Calculated properties

[GGA-PBEsol] CuAl2 (I4/mcm), randomly distributed substitutional Nb on Al sites, 6.2 per 100 lattice sites, or 9% of the Al sites: minimum interatomic distance r_min for Nb-Nb pairs = 2.59 Å, closest Nb···Cu contact = 2.61 Å, closest Nb···Al contact = 2.58 Å, minimum interatomic distance r_min for Cu-Cu pairs = 2.35 Å, closest Cu···Al contact = 2.39 Å, minimum interatomic distance r_min for Al-Al pairs = 2.61 Å